Computed values

| Compound | Space group | Functional | Result |
|---|---|---|---|
| tetragonal CoScC2 | #129 | r2SCAN | phonon-limited resistivity at 300 K 11 μΩ cm |
| hexagonal Al5C3N | #186 | HSE06 + SOC | undoped conductivity over relaxation time (900 K) 0.00073 ×10¹⁸ per Ω m s |